DFT results

## NaLi3SiO4 [I41/a]
r²SCAN results
formation energy: -2.51 eV/atom

## monoclinic CsRbFe2Se4 [No. 5]
r2SCAN+rVV10 results
formation energy: -0.95 eV/atom

## monoclinic CoCr2Te4 [No. 12]
r²SCAN results
formation energy: -0.33 eV/atom

## rhombohedral Rb2La2IrO7 [No. 167]
r²SCAN results
formation energy: -2.31 eV/atom

## hexagonal Ce3FeInS7 [No. 173]
r²SCAN results
formation energy: -1.75 eV/atom

## Ca2LaBiO6 [R-3]
r²SCAN results
formation energy: -2.58 eV/atom

## tetragonal Y2PdCu3Al4 [No. 115]
r²SCAN results
formation energy: -0.56 eV/atom

## Sc3CuGa5 [P-62m]
r²SCAN results
formation energy: -0.63 eV/atom

## cubic Pd2MnIn [No. 225]
r²SCAN results
formation energy: -0.56 eV/atom

## monoclinic Ag2Zn2Ga7 [No. 15]
r²SCAN results
formation energy: 0.07 eV/atom

## BaZn2GaSn [I4mm]
r²SCAN results
formation energy: -0.43 eV/atom

## Cs2RbMgF6 [Fm-3m]
r²SCAN results
formation energy: -2.90 eV/atom

## orthorhombic LaNiCuIn5 [No. 44]
r²SCAN results
formation energy: -0.34 eV/atom

## cubic NaBaFeAmO6 [No. 216]
r2SCAN+U results
formation energy: -2.30 eV/atom

## monoclinic NpSbSe4 [No. 12]
r2SCAN+rVV10 results
formation energy: -0.82 eV/atom

## orthorhombic HfIr3Zn2 [No. 65]
r²SCAN results
formation energy: -0.62 eV/atom

## hexagonal SrRh6Ge4 [No. 187]
r²SCAN results
formation energy: -0.68 eV/atom

## Ba2Cr2OSe2F2 [I4/mmm]
r²SCAN results
formation energy: -2.48 eV/atom

## trigonal Y2Pd4AlSn [No. 164]
r²SCAN results
formation energy: -0.92 eV/atom

## orthorhombic KMoO2(AsO4) [No. 62]
r²SCAN results
formation energy: -1.88 eV/atom

## orthorhombic Mg2Pd5Ag [No. 55]
r²SCAN results
formation energy: -0.44 eV/atom

## trigonal YCu3S3 [No. 162]
r²SCAN results
formation energy: -1.01 eV/atom

## tetragonal Co2Sc3B2N3 [No. 139]
r²SCAN results
formation energy: -1.36 eV/atom

## orthorhombic Sc6In5Sn [No. 71]
r²SCAN results
formation energy: -0.57 eV/atom